DFT results

formula; space group; method; result
HfSnO3; No. 87; PBEsol; hole effective mass (harmonic mean over directions) 1.054 m_0
Ti3C2Cr; No. 194; PET-OMat-S (machine-learned potential); compression modulus 214 GPa